| Formula | Symmetry | System | Theory | Remark | Result | observed |
|---|---|---|---|---|---|---|
| BaTaO2N | #123 | - | a search for surface states (r²SCAN) | the crystal distorts in a learned potential | calculated extension of empty surface states into the gap from the conduction band edge 0.00 eV; calculated intrusion of filled surface bands into the bulk gap 0.00 eV; calculated total extent of surface states into the band gap 0.00 eV | - |
| B6P | #166 | - | GW (G0W0 from r²SCAN) | - | calculated energy band gap 3.36 eV | band gap 3.4 eV (rhombohedral, 298 K, indirect) |
| zirconium niobium germanide Zr3Nb2Ge3 | #193 | (11-22) surface | DFT-r2SCAN | - | E_surf 2.01 J m⁻² | - |
| hafnium molybdenum nitride HfMoN2 | #194 | (10-12) surface | DFT-r2SCAN | - | work function φ 3.92 eV | - |
| orthorhombic SmCrO3 | - | - | DFT-r2SCAN | 4f moments left out | maximum on-site magnetic moment 2.34 μ_B; saturation magnetization 0.00 T; energetic preference for ferromagnetism over the lowest-lying alternative ordering -48 meV per magnetic atom | - |
| hafnium germanide Hf5Ge3 | #193 | - | DFT-r2SCAN | - | shear modulus μ 83 GPa; elastic modulus (E) 208 GPa | - |
| Li6Ag2Sn intermetallic | #166 | - | r²SCAN+rVV10 | - | B_0 37 GPa | - |
| alpha-Sb2Te3 | - | - | optB86b-vdW | - | formation energy -0.12 eV atom⁻¹ | formation enthalpy -0.117 eV/atom (rhombohedral, 298 K) |
| NaNi4As3 | P4/mmm | (102) surface | the study of adsorption in HSE06 (starting from r²SCAN's structures) | - | hydrogen adsorption energy calculated with the HSE06 hybrid functional 0.126 eV; E_ads of CO (HSE06) -1.22 eV; HSE06 adsorption energy difference E_ads(H) − E_ads(CO) 1.34 eV | - |
| wurtzite-stannite Li2CdGeS4 | - | - | a calculation of effective masses (r²SCAN on HSE06+D3's structure, without spin-orbit coupling) | - | absolute CBM offset between spin channels 0.00 eV; splitting between the lowest and next conduction bands at the conduction band minimum 0.52 eV; closest approach in energy of the top valence band to the next lower band around the VBM 0.01 eV; hole effective mass in the lightest direction 0.81 m₀; largest principal effective mass of holes 3.08 m₀; energy separation between the VBM and the opposite-spin valence band edge 0.00 eV | - |
| nickel tin tantalum oxide Ni7SnTa16O48 | #12 | - | r²SCAN+U | - | formation energy -2.77 eV atom⁻¹ | - |
| dysprosium molybdenum oxide Dy6MoO12 | #148 | - | DFT-HSE06 | - | mean atomic volume 13.4 Å³ per atom | - |